Formula; Space group; Case; Theory; Remark; me* [mₑ]
ordered Ga0.2Al0.8P; Imm2; ε_[010] = -1%, uniaxial; GGA-PBE; doubtful; 0.34